We ran r2SCAN+rVV10 on CaClI (C2/m) and found that its shear modulus is 5.9 GPa, its Young's modulus is 15.6 GPa, its Poisson ratio is 0.33, its density is 3.28 g/cm³, its hydrostatic bulk modulus is 14.2 GPa and its universal anisotropy index is 12. We ran r²SCAN on CaIO2Pu (P21/m) and found that its shear modulus is 17.0 GPa, its Young's modulus is 44.9 GPa, its Poisson ratio is 0.33, its density is 6.37 g/cm³, its hydrostatic bulk modulus is 40.8 GPa and its universal anisotropy index is 6.3. We ran r²SCAN on Cu3Pd4Zn2 (P-3m1) and found that its shear modulus is 41.9 GPa, its Young's modulus is 116 GPa, its Poisson ratio is 0.38, its density is 10.3 g/cm³, its hydrostatic bulk modulus is 164 GPa and its universal anisotropy index is 6.7. When SrAg2BSe4 (I222) is calculated with r²SCAN, the shear modulus is 22.5 GPa, the Young's modulus is 59.6 GPa, the Poisson ratio is 0.32, the density is 5.83 g/cm³, the hydrostatic bulk modulus is 53.4 GPa and the universal anisotropy index is 0.39. When BaPdPt2Si2 (P-3m1) is calculated with r²SCAN, the shear modulus is 39.3 GPa, the Young's modulus is 105 GPa, the Poisson ratio is 0.34, the density is 9.70 g/cm³, the hydrostatic bulk modulus is 106 GPa and the universal anisotropy index is 0.79. We ran r²SCAN on CrFe3Hf2 (R-3m) and found that its shear modulus is 78.4 GPa, its Young's modulus is 199 GPa, its Poisson ratio is 0.27, its density is 11 g/cm³, its hydrostatic bulk modulus is 144 GPa and its universal anisotropy index is 0.13. When AgHf2Pd2 (P4/mbm) is calculated with r²SCAN, the shear modulus is 47.6 GPa, the Young's modulus is 129 GPa, the Poisson ratio is 0.35, the density is 12.2 g/cm³, the hydrostatic bulk modulus is 145 GPa and the universal anisotropy index is 0.16. We ran r²SCAN on Nb6PdRh (Pm-3) and found that its shear modulus is 84.1 GPa, its Young's modulus is 222 GPa, its Poisson ratio is 0.32, its density is 9.27 g/cm³, its hydrostatic bulk modulus is 204 GPa and its universal anisotropy index is 0.58. When HoMnO3 (P63cm) is calculated with r2SCAN+U, the shear modulus is 79.1 GPa, the Young's modulus is 206 GPa, the Poisson ratio is 0.30, the density is 7.25 g/cm³, the hydrostatic bulk modulus is 169 GPa and the universal anisotropy index is 0.40. We ran r²SCAN on B3MoTi (Cmcm) and found that its shear modulus is 237 GPa, its Young's modulus is 560 GPa, its Poisson ratio is 0.18, its density is 6.36 g/cm³, its hydrostatic bulk modulus is 290 GPa and its universal anisotropy index is 0.13. When Ga3Mg4Pt2 (C2/m) is calculated with r²SCAN, the shear modulus is 42.2 GPa, the Young's modulus is 108 GPa, the Poisson ratio is 0.28, the density is 7.23 g/cm³, the hydrostatic bulk modulus is 78.6 GPa and the universal anisotropy index is 0.80. When CaCu4Zn (F-43m) is calculated with r²SCAN, the shear modulus is 27.7 GPa, the Young's modulus is 75.9 GPa, the Poisson ratio is 0.37, the density is 6.81 g/cm³, the hydrostatic bulk modulus is 96.5 GPa and the universal anisotropy index is 0.10.